Compound, Symmetry, System, Method, Computed bandgap [eV]
BiOI, -, two-dimensional (2D) nanosheet, PBE0@PBE, 3.2
AlZnInO4, R3m, -, PBEsol, 1.8
InAu7O4, C2/m, (100)-plane biaxial strain: +2%, HSE06@PBE, 1.2
TiW2CN2, P-6m2, -, r²SCAN, 0.0
HgZn2Sn, F-43m, under 3 GPa, PBE, 0.0
Ba2NbTiO6, P4/mmm, "biaxially strained by +2% in the (110) plane, cell otherwise fixed", LDA, 0.0
Cd2SSe, P3m1, at the lattice parameters of Hg2SSe, PW91, 0.5
Ta3VC4, Pmmm, -, PBE, 0.0